Computed values

At the PBEsol level, a neutral La-on-Mn antisite in La2MnIr3 (R-3m) (24-atom simulation cell) shows a DOS within ~0.4 eV of E_F of 0.658 states/eV per atom, a DOS spin polarization near E_F of -2.14 %, a net spin magnetic moment per cell of 7.954 μB and a largest local magnetic moment (spin contribution) of 2.679 μB.
According to WC, Br substituting for S (next to 4 Cd) in Cd4ZnS5 (I-4) (1 in 15) (remark: doubtful: it includes the strain energy of another functional's geometry) has an energy of substitution of 0.85 eV.
At the PBEsol level, CaMgO4 (P2_1/c) (remark: doubtful) shows a harmonic average of the effective mass of holes over crystal directions of 1.937 m_0.
According to r²SCAN, a Bi dopant on a Sn site in Au7AgIn2Sn2 (C2/m) (1 out of 4) (remark: doubtful) has an energy of substitution of 0.19 eV.
At the HSE06+D3(BJ) level, a vanadium dopant on a W site (next to 3 S and 3 Te) in ordered TaWS3.5Te0.5 (P3m1) (1 out of 8) (remark: doubtful: the cells may differ in a second way, such as a distortion that only some of them made, so their differences needn't come from the stated change) shows a DOS within ~0.4 eV of E_F of 0.340 states/eV per atom.
At the PBEsol level, a neutral W-on-Mo antisite (site 2 of 3) in Ta2W2Mo3P7 (P3m1) (56-atom simulation cell) (remark: doubtful) shows a DOS within ~0.4 eV of E_F of 0.358 states/eV per atom.
At the PBEsol level, a Cl dopant on a Se site in Sc2CuSe4 (I4_1/amd) (1 out of 16) shows an energy of substitution of -1.38 eV.
At the PET-OMAD-S (machine-learned potential) level, Sr3VPO8 (R3m) shows a bulk modulus B_0 of 88 GPa.
According to PBEsol, the (100) surface of In3Al2P2As3 (Imm2) (8.2 Å film) has a valence band maximum below the vacuum level of 5.16 eV.
According to PBEsol, Sc6GeS5 (C2/m) has a θ_D from the mean sound velocity of 498.5 K.
At the r²SCAN level, CaCu2Al (P6_3/mmc) shows an a-axis length of 4.221 Å and a length of lattice vector c of 9.951 Å.
At the MACE-MPA-0 (machine-learned potential) level, Sc2GeTe (P63/mmc) shows a ΔH_f of -1.06 eV/atom.
According to HSE06, the (11-20) facet of CoPtNiAl (R3m) (4.0 Å thick film) (remark: doubtful) has a work function of 4.55 eV.
At the HSE06 level, NaPrTiO4 (P4/nmm) shows a largest local magnetic moment (spin contribution) of 1.861 μB.
According to HISS, the (1 1 0) facet of Rb3RhH6 (Fm-3m) (6.1 Å thick film) has a calculated E_g (direct) of 3.523 eV.
According to SCAN, the (1 1 0) facet of B2NP (Pmc2_1) (10.0 Å thick film) (remark: doubtful: it includes the strain energy of another functional's geometry) has a γ_surf of 0.48 J/m².